DFT results

According to PBEsol ΔSCF on HSE06 geometries, a Hf atom (bonded to 1 H at 1.80 Å and 5 O at 2.05 to 2.31 Å; bonded to the added H; 1.0 Å into the amorphous HfO2 from the interface) at interstitial H (charge -1; 0.5 Å into the amorphous SiO2 from the interface) in a stack of a-HfO2/a-SiO2 stack (remark: atoms' shifts narrowly missed their lab check; one small model of the interface; includes a wider rearrangement of the stack; the frozen core made Hf's shifts 21% too large in test molecules) has a Hf 4f CLS vs. the same atom with the defect absent of -0.37 eV, an initial-state component of the Hf 4f CLS vs. the same atom in the defect-free cell of -0.32 eV and a final-state component of the Hf 4f CLS vs. the same atom in the defect-free cell of -0.05 eV.